DFT results

* PbZn3SSe3 (space group P3m1): DFT (LDA) (remark: doubtful: it includes the strain energy of another functional's geometry) ΔH_f -0.53 eV/atom
* ordered AlP₀.₄As₀.₆ (space group I4̄m2, #119): hybrid DFT (HSE06) calculated band gap E_g 2.14 eV